Calculated properties

* Pb3MnBi2O9 (P-3m1, no. 164): TM DOS within ~0.4 eV of EF 0.091 states/eV per atom, spin polarization near the Fermi level 6.25 %, maximum atom-resolved spin moment 2.851 μB
* Sc8AsP5Te2 (Immm, no. 71): r²SCAN+SOC DOS within ~0.4 eV of EF 0.278 states/eV per atom
* Lu2Pd5B4 (Fmmm, no. 69): SOGGA11 DOS within ~0.4 eV of EF 0.522 states/eV per atom
* Hf3Nb4N7 (R-3m), at 6 GPa: r2SCAN DOS within ~0.4 eV of EF 0.377 states/eV per atom
* FeCo4Pt6Cu (Pmm2, no. 25): vdW-DF2 DOS within ~0.4 eV of EF 1.119 states/eV per atom, spin polarization near the Fermi level -41.90 %, maximum atom-resolved spin moment 2.737 μB
* MgMnSn (P4/nmm, no. 129), opposite spins on successive (110) layers: v2-sregTM DOS within ~0.4 eV of EF 0.663 states/eV per atom, maximum atom-resolved spin moment 3.295 μB
* Zr2V6SiGe3 (C2, no. 5): r2SCAN DOS within ~0.4 eV of EF 0.710 states/eV per atom, spin polarization near the Fermi level 17.91 %, maximum atom-resolved spin moment 1.225 μB
* LaY3Si4 (Cm, no. 8), Cm-ordered, unlike-pair fraction 39%: HSE06 DOS within ~0.4 eV of EF 0.501 states/eV per atom
* TaNb2MoW12 (Fmmm, no. 69), at a pressure of 16 GPa: BEEF-vdW DOS within ~0.4 eV of EF 0.422 states/eV per atom
* BaMg2LaFe (Imma), Imma order: PBEsol DOS within ~0.4 eV of EF 0.776 states/eV per atom, energy relative to the ordered P4/mmm structure 36.06 meV atom⁻¹
* NbSeS (P-3m1, no. 164), P-3m1-ordered, unlike-pair fraction 12%: MS0 DOS within ~0.4 eV of EF 0.513 states/eV per atom
* YTaN2 (P6_3/mmc, no. 194): r2SCAN DOS within ~0.4 eV of EF 0.035 states/eV per atom
* PdGa5 (I4/mcm), +2.25% shear strain between [110] and [001]: r2SCAN DOS within ~0.4 eV of EF 0.236 states/eV per atom, strain energy per atom 0.966 meV atom⁻¹, shear component of the stress tensor 0.782 GPa
* titanium monoselenide (Pnma, no. 62): AM05 DOS within ~0.4 eV of EF 0.647 states/eV per atom
* MgCo2AsP (Cm, no. 8): TM DOS within ~0.4 eV of EF 0.546 states/eV per atom
* V11Co (Immm), -2.4% uniaxial strain along [001]: HISS DOS within ~0.4 eV of EF 0.867 states/eV per atom
* TiHf2VO8 (C222, no. 21), in the TiHf2NbO8 lattice: PBEsol DOS within ~0.4 eV of EF 0.296 states/eV per atom, spin polarization near the Fermi level 92.62 %, maximum atom-resolved spin moment 0.834 μB
* RbMnC3N3 (Fm-3m, no. 225), in the CsMnC3N3 lattice: r2SCAN DOS within ~0.4 eV of EF 0.213 states/eV per atom, spin polarization near the Fermi level -100 %, maximum atom-resolved spin moment 1.485 μB
* Ti5Co2 (C2/c, no. 15), ε_[010] = -2%, uniaxial: HSE06 (remark: doubtful: the average over energy may be far from the value at the Fermi level itself, and can even change the other way) DOS within ~0.4 eV of EF 0.456 states/eV per atom
* Sr3Cu2Zn2As4 (P-3m1, no. 164), biaxially strained by +2.4% in the (0001) plane, cell otherwise fixed: PBEsol DOS within ~0.4 eV of EF 0.062 states/eV per atom, strain energy per atom 12.62 meV atom⁻¹, average of the two in-plane principal stresses (tension taken as positive) 3.751 GPa
* Mn3TeO8 (P2, no. 3): r2SCAN DOS within ~0.4 eV of EF 0.201 states/eV per atom, spin polarization near the Fermi level 99.59 %, maximum atom-resolved spin moment 3.652 μB
* Cr3Hf2Ta3C8 (P2/m, no. 10), under uniaxial strain of +4.5% in the [001] direction, other dimensions fixed: HISS DOS within ~0.4 eV of EF 0.146 states/eV per atom, spin polarization near the Fermi level 31.48 %, maximum atom-resolved spin moment 2.624 μB
* LaCu3O4 (Pm-3n): PBEsol+D3(BJ)+U DOS within ~0.4 eV of EF 0.380 states/eV per atom
* FeIr4 (C2/m, no. 12), under biaxial strain of -3% in the (001) plane: optB88-vdW DOS within ~0.4 eV of EF 0.990 states/eV per atom, maximum atom-resolved spin moment 1.984 μB